Simulation summary

* AuGe3Te4 in Imm2, no. 44: r²SCAN+rVV10 Au-5d N(EF) per eV per Au atom 0.24, Ge-4s N(EF) per eV per Ge atom 0.083, Ge-4p N(EF) per eV per Ge atom 0.15, Te-5s N(EF) per eV per Te atom 0.015, Te-5p N(EF) per eV per Te atom 0.32
* Mg10CaBa in Pmmm, no. 47: DFT-r2SCAN Ba-5d N(EF) per eV per Ba atom 1.48, Ca-3d N(EF) per eV per Ca atom 0.81
* Pd2Rh3 in R-3m, no. 166: DFT-r2SCAN Rh-4d N(EF) per eV per Rh atom 1.25, Pd-4d N(EF) per eV per Pd atom 1.25
* Pd3LaGe2 in P63/mmc, no. 194: DFT-r2SCAN La-5d N(EF) per eV per La atom 0.63, La-4f N(EF) per eV per La atom 0.075, Pd-4d N(EF) per eV per Pd atom 0.26, Ge-4s N(EF) per eV per Ge atom 0.040, Ge-4p N(EF) per eV per Ge atom 0.40
* ZnAu2Cu2 in C2/m, no. 12: DFT-r2SCAN Cu-3d N(EF) per eV per Cu atom 0.10, Au-5d N(EF) per eV per Au atom 0.070, Zn-3d N(EF) per eV per Zn atom 0.007
* Pt2PdRh8 in C2/m, no. 12: DFT-r2SCAN Rh-4d N(EF) per eV per Rh atom 1.55, Pd-4d N(EF) per eV per Pd atom 1.04, Pt-5d N(EF) per eV per Pt atom 1.00
* In5Pt3Ca2 in Cmc21, no. 36: DFT-r2SCAN Ca-3d N(EF) per eV per Ca atom 0.36, Pt-5d N(EF) per eV per Pt atom 0.26, In-5s N(EF) per eV per In atom 0.075, In-5p N(EF) per eV per In atom 0.48
* Pd9LaBa2 in R-3m, no. 166: DFT-r2SCAN Ba-5d N(EF) per eV per Ba atom 0.077, La-5d N(EF) per eV per La atom 0.14, La-4f N(EF) per eV per La atom 0.020, Pd-4d N(EF) per eV per Pd atom 0.52